[DD-r2SCANH] monoclinic Zn3CdS3Se (Cm), at the lattice parameters of MgZn3S3Se: calculated band gap = 3.12 eV
[optPBE-vdW] orthorhombic PdGeS (Pca21), (010) in-plane biaxial strain of +1.5%: calculated band gap = 0.00 eV
[HSE06 hybrid DFT] MgPb4SSe4 (I4/m): calculated band gap = 1.34 eV
[M05-2X] orthorhombic BiCN2F (Cmcm): calculated band gap = 5.00 eV